DFT results

1. alpha-platinum dioxide (space group P6₃mc, #186), biaxially strained by +1% in the (0001) plane: rev-vdW-DF2 energy relative to the unstrained cell 2.924 meV/atom, mean in-plane stress, positive in tension 4.055 GPa
2. Mg3ZnO4 (space group Pm-3m), +2% biaxial strain in the (001) plane, other dimensions held: PET-MAD-S 1.6 (machine-learned potential) energy relative to the unstrained cell 8.323 meV/atom, mean in-plane stress, positive in tension 6.692 GPa